Computed values

Task: estimate the rev-vdW-DF2 result for atomic nitrogen adsorbed on molybdenum (321) with NH preadsorbed at 12.6 per nm² (supercell area of 1.11 nm²).
Answer: shortest N–Mo bond length between adsorbate and surface 2.02 Å